F at the Σ7 (321)[-111] symmetric tilt grain boundary in bcc Mo, most compressed Mo substitutional site, solute coverage 1/0.93 nm⁻²
functional: r²SCAN
remark: this method missed its lab check; the solute relaxes over 1 Å off that site
E_seg relative to a substitutional site in bulk Mo (negative if bound): -1.82 eV